Simulation summary

crystal	symmetry	case	method	remark	surface energy [J/m²]	lab value
(001) Pd surface	Fm-3m, #225	17.4-Å-thick slab	DFT (PBEsol)	-	1.90	Pd (fcc, Fm-3m): mean surface energy = 2.1 J/m²
(10-10) ordered Ta0.5Nb0.5N surface	P-3m1, #164	10.1-Å-thick slab	DFT (PBEsol)	doubtful: it includes the strain energy of another functional's geometry	2.13	-
Zn2CdS3 (zinc cadmium sulfide)	Cmc21, #36	(100) surface plane, 5.9-Å-thick slab	Stillinger-Weber (force field)	-	1.13	-
(001) ordered PdGe0.5Si0.5 surface	P21/m, #11	12.6-Å-thick slab	DFT (PBE)	-	1.12	-
(001) fcc Cu surface	-	10.7-Å-thick slab	DFT (PBEsol)	-	1.78	Cu (Fm-3m): mean surface energy = 1.65 J/m² (solid-vapor)
D023 ZrAl3	I4/mmm	(100) surface, 6.0 Å film	MS2	doubtful: it includes the strain energy of another functional's geometry	1.87	-
Pb5S4Te	C2/m	(100) surface, 12.4 Å film	DFT (LDA)	doubtful: it includes the strain energy of another functional's geometry	0.48	-
NbP (niobium phosphide)	I41md, #109	(110) surface plane, 5.9-Å-thick slab	DFT (LDA)	doubtful: it includes the strain energy of another functional's geometry	2.63	-
(10-10) C1 Hf2 N1 surface	R-3m, #166	5.5-Å-thick slab	PET-OMAD-S (machine-learned potential)	-	3.51	-
Ni-Mg compound NiMg	Pm-3m, #221	(110) surface plane, 10.6-Å-thick slab	DFT (LDA)	-	1.38	-
NiAg	R-3m	(10-10) surface, 3.9 Å film	PET-OMAD-S (machine-learned potential)	-	1.49	-
Ti2HfCN2	I4/mmm	(110) surface, 4.4 Å film	DFT (r2SCAN)	doubtful: it includes the strain energy of another functional's geometry	1.56	-
CaCd2P2 (calcium cadmium phosphide)	P-3m1, #164	(11-20) surface plane, 6.4-Å-thick slab	PBE+D3	doubtful: it includes the strain energy of another functional's geometry	1.07	-
ilmenite CdTiO3	R-3	(10-11) surface, 17.3 Å film	DFT (PBEsol)	-	1.08	-
(010) ordered Zr0.5Ti0.5Si2 surface	Amm2, #38	5.4-Å-thick slab	DFT (PBEsol)	-	2.24	-
MgPbO3 (magnesium lead oxide)	R3c, #161	(11-20) surface plane, 10.8-Å-thick slab	rev-vdW-DF2	doubtful: it includes the strain energy of another functional's geometry	1.37	-
(110) zinc blende AlP surface	-	15.5-Å-thick slab	PET-OMat-S (machine-learned potential)	-	0.89	-
(001) η-AuSn4 surface	Ccce, #68	10.0-Å-thick slab	DFT (PBE)	-	0.41	-
(001) fcc Au surface	-	8.3-Å-thick slab	CHGNet 0.3.0 (machine-learned potential)	-	0.42	Au (fcc, Fm-3m): mean surface energy = 1.4 J/m²
tetragonal SrHfO3	I4/mcm	(100) surface, 11.4 Å film	DFT (r2SCAN)	doubtful: it includes the strain energy of another functional's geometry	1.43	-
(11-20) ordered PbS0.5Se0.5 surface	R-3m, #166	4.3-Å-thick slab	DFT (PBEsol)	doubtful: it includes the strain energy of another functional's geometry	0.35	-
(110) ordered TiGa0.5Al0.5 surface	Pmmm, #47	6.9-Å-thick slab	PET-OMAD-S (machine-learned potential)	-	1.73	-
SrCl2 (strontium chloride)	Pnnm, #58	(100) surface plane, 6.6-Å-thick slab	r2SCAN+D3(BJ)-ATM	-	0.36	-
In2AlAs3 (indium aluminum arsenide)	P3m1, #156	(11-20) surface plane, 4.2-Å-thick slab	DFT (PBEsol)	-	0.50	-